We ran GGA-PBEsol on a sheet of CrTe2 (+4% uniaxial strain in its plane, at right angles to a shortest lattice vector, other dimensions held) and found that its net magnetization is 0.8 Bohr magnetons per atom.
We ran GGA-PBEsol on CsLaFeTaO6 [F-43m, no. 216] and found that its net magnetization is 0.5 Bohr magnetons per atom.
When MnP2O7 [P63/m, no. 176] (spins ferromagnetic) is calculated with GGA-PBEsol, the net magnetization is 0.3 Bohr magnetons per atom.
When CrN (chromium(III) nitride) [I4/mmm, no. 139] (at 5 GPa) is calculated with r²SCAN, the net magnetization is 0.0 Bohr magnetons per atom.